First-principles data

Crystal & Symmetry & System & experimental value & Functional & Remark & Result \\
\hline
anatase-type O$_{2}$Zr & - & biaxial ε$_{∥}$ = +2.4%, (110) plane & unstrained O2Zr (phase not stated): thermal conductivity 2 W/(m K) (273 to 1473 K) & DFT (PBEsol) & doubtful: two programs disagree under PBEsol & κ$_{L}$ along the c axis at 300 K 7.628 W/m·K \\
Al$_{2}$GaSb$_{3}$ & P3m1, #156 & P = 6 GPa & - & DFT-LDA & - & theoretical energy band gap 0.90 eV \\
AgBaSn & P-6m2, #187 & - & - & r2SCAN meta-GGA & - & mean density of states in a window of roughly ±0.2 eV centred on E$_{F}$ 0.485 states/eV per atom; average band velocity magnitude at E$_{F}$ 5.026 10⁵ m/s; directionally averaged bare plasma frequency 3.484 eV; unscreened plasma energy in the basal plane 2.885 eV; unscreened plasma frequency along c 4.446 eV; directionally averaged resistivity–mean free path product 24.91 10⁻¹⁶ Ω m² \\
AlIn3N4 & P-43m & - & - & DFT (PBEsol) & - & ΔH$_{mix}$ relative to AlN (F-43m) and InN (F-43m) 32.73 meV per atom \\
La$_{3}$Sn$_{2}$Zn & P4/mmm, #123 & - & - & PET-MAD-S 1.6 (machine-learned potential) & - & Voigt–Reuss–Hill shear modulus 14.40 GPa; VRH Young's modulus 39.21 GPa; elastic stiffness constant C$_{11}$ 52.67 GPa; elastic stiffness constant C$_{12}$ 36.49 GPa; elastic stiffness constant C$_{13}$ 49.66 GPa; elastic stiffness constant C$_{33}$ 80.57 GPa \\
CsCl-type CuSc & - & - & - & DFT (PBEsol) & - & compression modulus 98 GPa \\
LaAuInGe2 & I-4m2 & on the lattice of LaAuAgGe2 & - & HSE06 hybrid DFT & - & theoretical energy band gap 0.00 eV \\
Ag$_{2}$Br$_{3}$Cs & Immm, #71 & at the lattice parameters of CsAg$_{2}$Cl$_{3}$ & - & r2SCAN meta-GGA & - & lowest ω$_{opt}$(Γ) (< 0 if imaginary) 17.70 cm-1 \\